First-principles data

| Formula | Space group | System | Functional | Remark | Result |
|---|---|---|---|---|---|
| Ag1 Ba2 Ge3 Zn4 | P-4m2, #115 | - | HISS | - | density of states within about 0.4 eV of the Fermi energy 0.266 states/eV per atom |
| beta-UCdO4 | - | - | hybrid DFT (HSE06) | - | calculated max. energy gap near E_F 3.888 eV; calculated E_gap (HOMO-LUMO) 3.888 eV |
| CaPtGa | P-6m2 | - | DFT (r2SCAN) | - | a-axis length 4.281 Å; c 4.071 Å; D_calc 7.836 g/cm³; average nearest-neighbor distance 2.715 Å; separation of the closest pair of atoms 2.471 Å |
| Br4 S1 Tl6 | P4/mnc, #128 | neutral missing S atom (v(S)), supercell size: 44 atoms, reference: pure elements | r2SCAN+SOC | doubtful: it includes the strain energy of another functional's geometry | ΔE_f 2.60 eV |
| TaOCl2Br | C2/m | Te substituting for Cl (2-fold site), 1 in 12 | HSE06+D3(BJ) | - | ΔE_sub 2.90 eV |
| HfTiFeIr | F-43m | (110) surface, 8.8 Å film | DFT (r2SCAN) | doubtful: it includes the strain energy of another functional's geometry | γ_surf 2.19 J m⁻² |
| strontium hexafluorotitanate (SrTiF6) | Fm-3m, #225 | - | DFT (r2SCAN) | - | a-axis length 8.581 Å |
| ordered In0.2Ga0.8P0.2As0.8 | Imm2, #44 | - | PET-MAD-S 1.6 (machine-learned potential) | - | isotropic shear modulus μ (Hill approximation) 38.55 GPa; modulus of elasticity (Hill average) 96.19 GPa; Poisson's ratio (Voigt–Reuss–Hill average) 0.247; Vickers hardness H_V from an empirical formula 5.822 GPa; v_L (polycrystal) 4.722 km/s; transverse sound velocity v_t of the polycrystalline aggregate 2.735 km/s |
| Al2 Rh1 Ru2 Ta1 | P4mm, #99 | neutral missing Ta atom (v(Ta)) (8-fold site), 48-atom simulation cell | GAM | - | density of states within about 0.4 eV of the Fermi energy 0.701 states/eV per atom |
| K1 Rh1 Te2 | R3m, #160 | substitutional Sn impurity at the Rh site (Sn(Rh)), 1 in every 7 substituted | DFT (PBEsol) | - | ΔE_sub 0.69 eV |
| Au1 Ge8 La4 Pt3 | Cm, #8 | - | DFT (PBEsol) | - | calculated band-gap energy 0.00 eV |
| Li4Cd2Si2SeS5Te2 | P1 | - | DFT-LDA | doubtful: it includes the strain energy of another functional's geometry | mixing enthalpy with respect to Cm Li2CdSiSe3Te and Cm Li2CdSiS3Te -1.056 meV atom⁻¹ |
| AuAsTe | C2/m | - | DFT (r2SCAN) | - | density of states within about 0.2 eV of the Fermi energy 0.250 states/eV per atom |
| Ag1 Ni2 Sn4 | R-3m, #166 | substitutional Pt impurity at the Ni site (Pt(Ni)), 1 in every 8 substituted | DFT (PBEsol) | - | density of states within about 0.4 eV of the Fermi energy 0.372 states/eV per atom |
| Ti2CuAl | P3m1 | neutral Ti vacancy (site 4 of 4), 32-atom cell | DFT (PBEsol) | - | density of states within about 0.4 eV of the Fermi energy 0.873 states/eV per atom |
| (1 0 0) Cr1 Fe2 Pd8 surface | C2/m, #12 | 13.2 Å thick film | rMS-RPBEl | not the ground state; doubtful: it includes the strain energy of another functional's geometry | γ_surf 1.81 J m⁻² |
| (1 1 0) Au2 Mo1 Ni1 surface | P4mm, #99 | 3.9 Å thick film | hybrid DFT (HSE06) | doubtful: it includes the strain energy of another functional's geometry | γ_surf 1.53 J m⁻² |
| Hf2 Se10 Sn2 Zr1 | P-1, #2 | substitutional S impurity at the Se site (S(Se)) (next to 1 Hf and 2 Sn), 1 in every 20 substituted | rVV10 | - | ΔE_sub -0.35 eV |
| (1 0 0) Al2 Ga1 In3 N6 surface | C2, #5 | 9.9 Å thick film | rev-vdW-DF2 | - | calculated smallest valence-to-conduction band gap at the same k-point 0.990 eV |
| ordered Ba0.5Sr0.5Al2 | F-43m, #216 | substitutional Ca impurity at the Sr site (Ca(Sr)), 1 in every 4 substituted | DFT (PBEsol) | - | ΔE_sub -0.02 eV |
| B2 Co3 Zr1 | R-3m, #166 | substitutional W impurity at the Zr site (W(Zr)) (site 1 of 2), 1 in every 6 substituted | DFT (r2SCAN) | - | ΔE_sub 1.34 eV |
| (0 1 0) Cu1 In2 Sn2 surface | C2/c, #15 | 11.5 Å thick film | DFT (r2SCAN) | doubtful | density of states within about 0.2 eV of the Fermi energy 0.317 states/eV per atom |
| B6 C1 Li1 | Amm2, #38 | neutral missing B atom (v(B)) (site 3 of 5), supercell size: 64 atoms, reference: pure elements | DFT (r2SCAN) | - | ΔE_f 5.14 eV |
| (10-10) Ge3 Ir2 Ti3 surface | P-62m, #189 | 6.1 Å thick film | r2SCAN+SOC | - | work function φ 4.54 eV |